Computed values

Task: estimate the r²SCAN result for LuCa₂SbO₆ in C2/m.
Answer: median of the energy distribution of optical transitions 9.497 eV

Task: estimate the M06-SX result for Mo₂O₂ICl₇ in P1.
Answer: theoretical lowest direct bandgap 1.519 eV

Q: What does GGA-PBEsol give for RbTlIn2Cl4 in P2/m?
A: The unit-cell parameter a is 7.780 Å, the unit-cell parameter b is 4.503 Å, the lattice constant c is 7.782 Å, the theoretical density is 4.273 g/cm³, the avg. NN distance rNN is 3.164 Å and the lattice parameter β (conventional cell) is 109.5 degrees.

Task: estimate the PET-OMat-S (machine-learned potential) result for Co₂Y₂LaB₂P₃ in I4/mmm.
Answer: elastic stiffness c11 187.7 GPa, elastic stiffness c12 90.84 GPa, elastic stiffness c13 56.38 GPa, elastic stiffness c33 164.8 GPa and elastic stiffness c44 -93.61 GPa